Simulation summary

According to rev-vdW-DF2, an ordered monolayer of the alcohol C12H26O (R-OH → RO* + H*, R = dodecyl, H* on a surface anion) on uncoated wurtzite-phase ZnO (10-10) (2.98 molecules per nm², 1 per cell) (remark: this kind of calculation missed its lab check; such changes were mostly too negative) has a work function shift ΔΦ on coating (vacuum-level step, excluding band bending) of -0.77 eV.
According to ωB97X-D3(BJ), the first-order saddle point on the gas-phase protolysis pathway from WCl5 + HBr to WBrCl4 + HCl (doublet path) has a d(H–Cl) of the forming bond of 1.63 Å and a MBO of the forming H–Cl bond of 0.38.
At the optB86b-vdW level, an antiparallel bilayer of H-WTe2 on PtS2 midway between AbC AcA and AbC BaB stacking (sites lettered from the bottom, anions in capitals, strained to a common lattice) (remark: not checked against measurements) shows an electrostatic potential difference (vacuum above minus vacuum below) of 347.5 mV.
At the LAK on r²SCAN geometries level, an O atom (bonded to 2 Ga and 1 Zn at 1.83 to 1.98 Å) (the lower in coupling of 2 such) in amorphous gallium zinc oxide with an atomic Ga:Zn ratio of 2:1 (defect-free, quenched sample 8) (remark: such values missed their lab check; a learned potential made the glass; the sign means little, as η is near 1) shows a NQCC C_Q for ¹⁷O of -5.37 MHz.
At the RPBE//r²SCAN+rVV10 level, the reaction GeH4(g) → GeH3* + H* (dissociative adsorption; GeH3 goes to the N atom and H to the Al atom) at two bonded surface atoms (bare Al and bare N) on clean AlN(11-20) surface (1.07 nm² cell) (remark: r2SCAN+rVV10 missed its lab check on barriers) shows an E_act (adsorbed reactants → TS) of 0.63 eV, a ΔE‡ relative to separated reactants of 0.66 eV and a reverse barrier height of 0.99 eV.
According to HSE, the arsenic–hafnium complex (As_Si–Hf_Si) in low quartz (SiO2) (charge 0, spin 1/2, about C1 symmetry, nucleus: Hf with 5 O at 1.91 to 2.84 Å, part of the defect, 3.24 Å from the atom with the most spin) (remark: this charge is never the stable one; the isotropic part lacks core polarization) has an isotropic hyperfine coupling constant of ¹⁷⁷Hf of 1.00 MHz and a ¹⁷⁷Hf dipolar HFC A_dip (A∥ = A_iso + 2A_dip) of 0.20 MHz.
According to ωB97X-D3(BJ), the product-side complex on the gas-phase ligand-exchange pathway from SnCl2 + SiH2I2 to SnClI + SiH2ClI (singlet) has a Sn–Cl distance (bond broken in the reaction) of 3.72 Å, a MBO of the Sn–Cl bond that breaks in the reaction of 0.03, a Si–I distance (bond broken in the reaction) of 3.94 Å, a MBO of the Si–I bond that breaks in the reaction of 0.03, a r(Sn–I) for the bond made in the reaction of 2.71 Å and a Mayer bond order of the new Sn–I bond made by the reaction of 1.00.
According to r²SCAN+rVV10//rev-vdW-DF2, Cp adsorbed on Al/Cu-terminated θ-CuAl2(101) (remark: the same calculation in rev-vdW-DF2 missed its lab check) has a formation energy with CH4(g) and H2(g) as reference states of 5.76 eV.
At the r²SCAN on HSE06 geometries level, tungsten in an interstitial position (W_i) in zinc-blende Si0.5Ge0.5 (an ordered alloy, charge +1, spin 1/2, about C3v symmetry, nucleus: Ge with 4 Si at 2.40 Å, 4.92 Å from the atom with the most spin) (remark: sensitive to the k-mesh) shows a Voronoi atomic spin population ρ of 0.057 electrons.
According to RPBE//rev-vdW-DF2, Mo((CH3)3CN)2Cl2* → Mo((CH3)3CN)2Cl* + Cl* on Mo(110) with 11.4 O nm⁻² preadsorbed (1.75 nm² cell) (remark: the layer has a lower arrangement that the search missed; the barrier may be too high, as the path starts above the reactants' lowest state; the layer rearranges into a higher form than its reference, and a lower one may exist; the clean surface's value is doubtful) has an E_TS(covered) − E_TS(clean), both relative to the gas phase of 4.35 eV.
At the r²SCAN+rVV10 level, the reaction HCl(g) → HCl(surface, split or whole) on Si(111) terminated with 1 ML H (one per top Si atom) and loaded with 3.5 HCl/nm² (1.15 nm² cell) (remark: this method missed its lab check on metals; a rebuilt layer, which a real surface needn't reach) shows an avg. reaction energy, initial coverage 2.6 nm⁻², final coverage as stated of -0.79 eV.
At the DD-r²SCAN level, the manganese–beryllium complex (Mn_Ga–Be_i) in α-GaN (in its lowest form at each charge) (remark: not checked against measurements) shows a P_min (q = +2, E_F at VBM), lowest principal value of the elastic dipole tensor P_ij (P > 0 for expansion) of 6.0 eV, an intermediate principal component of the defect elastic dipole in charge state +2, Fermi energy at the valence-band maximum, positive for a defect that expands the host of 13.5 eV and a P_max(q = +2, E_F = E_VBM), largest eigenvalue of the elastic dipole tensor (positive = expansion) of 14.1 eV.